Simulation summary

| formula | space group | theory | result |
|---|---|---|---|
| Mn3TiSe6 | R3 | r²SCAN | principal component of the electric field gradient at the titanium site 0.90 ×10²¹ V/m²; asymmetry parameter of the electric field gradient at Ti 0.00; Ti quadrupolar coupling constant CQ (absolute value) 5.36 MHz; max. NQR freq. (Ti) 1.15 MHz |
| monoclinic nickel indium zirconium sulfide (NiInZrS3) | P21/m, No. 11 | r²SCAN | occupation n_3p per S atom 4.6; band center ε_3p − EF of occupied S states -3.89 eV |
| orthorhombic barium rhodium germanide (Ba2Rh4Ge5) | Cmcm, No. 63 | r²SCAN | mean Bader basin volume V_Bader of Ba 25.2 Å³; mean Bader basin volume V_Bader of Rh 19.8 Å³; mean Bader basin volume V_Bader of Ge 18.7 Å³ |
| orthorhombic La3GeS6 | Cmc21, No. 36 | r2SCAN+rVV10 | net spin moment 0.00 μ_B/atom |